SnSiO4 (Pmn21), -0.5% biaxial strain in the (001) plane by GGA-PBE → longest O bond length in the first coordination shell 2.108 Å, (001) out-of-plane strain 0.530 %
TiO2-II, -1% axial strain in the [010] direction by GGA-PBEsol → longest O bond length in the first coordination shell 2.074 Å, mean lateral strain ε_lat 0.311 %
sigma-Ni2P2O7 (P21/c, No. 14), biaxially strained by +2% in the (001) plane by GGA-PBEsol (remark: not the ground state) → longest O bond length in the first coordination shell 1.569 Å, (001) out-of-plane strain -2.003 %
Hf2ZrNbO8 (Pmm2), +1% biaxial strain in the (001) plane by GGA-PBE → longest O bond length in the first coordination shell 2.084 Å, (001) out-of-plane strain -0.434 %
perovskite TiFeO3, biaxially strained by +2% in the (100) plane by GGA-PBEsol (remark: not the ground state) → longest O bond length in the first coordination shell 2.054 Å, (100) out-of-plane strain -1.882 %
Hf1 O4 Zr1 (Cmmm, No. 65), +1.6% axial strain in the [001] direction by GGA-PBEsol → longest O bond length in the first coordination shell 2.106 Å, mean lateral strain ε_lat -0.528 %
LaAlO3 (Imma), +2.4% biaxial strain in the (001) plane by r²SCAN → longest O bond length in the first coordination shell 1.948 Å, (001) out-of-plane strain -1.168 %
Al2 La1 O6 Sc1 (Imm2, No. 44) by GGA-PBEsol → longest O bond length in the first coordination shell 2.140 Å
orthorhombic perovskite BaTiO3, P = 6 GPa by GGA-PBE → longest O bond length in the first coordination shell 1.990 Å, change in cell volume -5.317 %
Mg5 O7 Zn2 (C2/m, No. 12), +4.5% axial strain in the [010] direction by r²SCAN → longest O bond length in the first coordination shell 2.206 Å, mean lateral strain ε_lat -1.121 %
La1 Lu1 O6 Y2 (Pm, No. 6), -1% axial strain in the [010] direction by r²SCAN → longest O bond length in the first coordination shell 3.074 Å, mean lateral strain ε_lat 0.491 %
Hf1 O4 Ti1 (Cmmm, No. 65), biaxially strained by -1.6% in the (001) plane by GGA-PBEsol → longest O bond length in the first coordination shell 2.058 Å, (001) out-of-plane strain 1.131 %
HAlO2 (Cmc21), +0.8% biaxial strain in the (010) plane by PBE+D3(BJ) → longest O bond length in the first coordination shell 1.961 Å, (010) out-of-plane strain -0.523 %
ferroelectric orthorhombic HfO2, biaxially strained by +0.75% in the (001) plane by GGA-PBE → longest O bond length in the first coordination shell 2.298 Å, (001) out-of-plane strain -0.410 %
Al2 Ga1 In1 O6 (Cm, No. 8), biaxially strained by +4.5% in the (010) plane by GGA-PBEsol → longest O bond length in the first coordination shell 2.249 Å, (010) out-of-plane strain -2.197 %
Hf1 O8 Ti3 (C222, No. 21), P = 4 GPa by GGA-PBEsol → longest O bond length in the first coordination shell 2.089 Å, change in cell volume -2.082 %
Mo1 O6 W1 (Cmmm, No. 65), P = 15 GPa by r²SCAN → longest O bond length in the first coordination shell 1.874 Å, change in cell volume -7.051 %
Cd1 O2 Zn1 (Cm, No. 8), biaxially strained by +1.5% in the (001) plane by GGA-PBE → longest O bond length in the first coordination shell 2.268 Å, (001) out-of-plane strain -1.779 %
O4 Si1 Ti1 (P2, No. 3), biaxially strained by -1% in the (001) plane by GGA-PBEsol → longest O bond length in the first coordination shell 1.813 Å
Mg1 O4 Si1 Zn1 (C2/m, No. 12), -2% axial strain in the [010] direction by r²SCAN → longest O bond length in the first coordination shell 1.660 Å, mean lateral strain ε_lat 0.765 %
TiWO5 (Amm2) by DFT-LDA → longest O bond length in the first coordination shell 1.993 Å
Ca1 O6 Sr1 Ti2 (Cmmm, No. 65) by r²SCAN → longest O bond length in the first coordination shell 1.964 Å
GeSi2O6 (C2), +2% biaxial strain in the (001) plane by GGA-PBEsol → longest O bond length in the first coordination shell 1.743 Å, (001) out-of-plane strain -0.658 %
Hf3 O2 Zr3 (C2, No. 5), biaxially strained by -2% in the (001) plane by GGA-PBEsol → longest O bond length in the first coordination shell 2.247 Å, (001) out-of-plane strain 1.689 %